With DFT (r2SCAN), we obtain for substitutional Sr on the Al site in zinc blende AlAs [F4̄3m] a shortest Sr–As separation, defect charge +1 of 2.89 angstrom, a Sr displacement from the ideal lattice site, charge state +1 of 1.13 angstrom, a shortest Sr–As separation, defect charge 0 of 2.81 angstrom, a Sr displacement from the ideal lattice site, charge state 0 of 0.79 angstrom, a shortest Sr–As separation, defect charge -1 of 2.79 angstrom and a Sr displacement from the ideal lattice site, charge state -1 of 0.41 angstrom.